Calculated properties

With optB88-vdW//rev-vdW-DF2, we obtain for CH₂CNC on the (0001) surface of ruthenium precovered with 3.9 CN species per nm² (1.02 nm² surface supercell) (remark: the same calculation in rev-vdW-DF2 missed its lab check on clean surfaces; the layer rearranges into a higher form than its reference, and a lower one may exist) a formation energy (against CH4(g), NH3(g) and H2(g)) of 4.33 eV and a change in adsorption energy from the clean surface (positive if weaker) of 0.50 eV. Calculations on NH₂NH on Mo(110) with 7.1 preadsorbed F atoms per nm² (1.12 nm² surface supercell) with optB88-vdW//rev-vdW-DF2 (remark: the same calculation in rev-vdW-DF2 missed its lab check on clean surfaces; the layer rearranges into a higher form than its reference, and a lower one may exist) yield a formation energy (against NH3(g) and H2(g)) of -0.13 eV and a change in adsorption energy from the clean surface (positive if weaker) of 0.27 eV.